Computed values

## palladium selenite (#12)
r2SCAN+rVV10 results
B_0: 37 GPa

## MgNiGe (#62)
r2SCAN meta-GGA results
B_0: 107 GPa